Simulation summary

[rev-vdW-DF2] dissociation of adsorbed COH to adsorbed OH and C on the Ru(0001) surface with atomic oxygen preadsorbed at a coverage of 9.8 nm⁻², supercell area of 1.02 nm² (remark: the barrier may be too high, as the path starts above the reactants' lowest state): length of the breaking C-O bond in the transition state = 2.42 Å, transition-state imaginary-mode wavenumber with immobile slab atoms, sign dropped = 144 cm-1, net adsorbate charge at the transition state from Bader analysis = -0.79 e, zero-point energy contribution to the forward activation barrier = -0.08 eV
[rev-vdW-DF2] reaction cyclo[C(CH2CH3)CHCH(O)CHCHCH]* → PhEt* + O* on Mo(111), PhEt: ethylbenzene: length of the breaking C-O bond in the transition state = 1.65 Å, transition-state imaginary-mode wavenumber with immobile slab atoms, sign dropped = 194 cm-1, net adsorbate charge at the transition state from Bader analysis = -1.72 e, zero-point energy contribution to the forward activation barrier = 0.00 eV